- BaSnSiSe4 (space group P21/m): HSE06 calculated band gap 2.48 eV
- Ag5NpO5 (space group C2/m): r2SCAN calculated band gap 0.00 eV
- BaTi12S16 (space group Cm): HSE06 calculated band gap 0.00 eV
- HfPd5As (space group P4/mmm): r2SCAN calculated band gap 0.00 eV